Crystal & Symmetry & Functional & Remark & Energy of formation [eV per atom] \\
\hline
orthorhombic Sc$_2$Y$_2$As$_3$S & Cmmm, No. 65 & r2SCAN+rVV10 & doubtful: it includes the strain energy of another functional's geometry & -1.85 \\
orthorhombic FeReB$_2$ & Amm2, No. 38 & SevenNet-l3i5 (machine-learned potential) & - & -0.26 \\
cubic AuMoNbTa & F$\bar{4}$3m, No. 216 & HSE06 & doubtful: it includes the strain energy of another functional's geometry & 0.06 \\
tetragonal Zn$_4$CdSTe$_4$ & I$\bar{4}$, No. 82 & revTPSS & doubtful: it includes the strain energy of another functional's geometry & -0.41 \\
tetragonal PdTi$_5$ & P4/mmm, No. 123 & LDA & doubtful: it includes the strain energy of another functional's geometry & -0.17 \\
rhombohedral Nb$_2$Pb$_3$O$_8$ & R$\bar{3}$m, No. 166 & HSE06 & - & -1.93 \\
tetragonal ZnPd$_2$Ta$_3$ & P4mm, No. 99 & MACE-MPA-0 (machine-learned potential) & - & -0.25 \\
cubic Ni$_5$Sc & F$\bar{4}$3m, No. 216 & PBEsol & - & -0.26 \\
TiPtSSe3 & Pm & HSE06+D3(BJ) & - & -0.88 \\
tetragonal AlIn$_3$P$_4$ & P$\bar{4}$m2, No. 115 & r2SCAN+D4+SOC & - & -0.45 \\
rhombohedral TlLi$_2$SbBr$_6$ & R$\bar{3}$, No. 148 & r2SCAN & - & -1.27 \\
orthorhombic AlTa$_3$Zr$_2$ & Cmmm, No. 65 & r2SCAN & - & 0.00 \\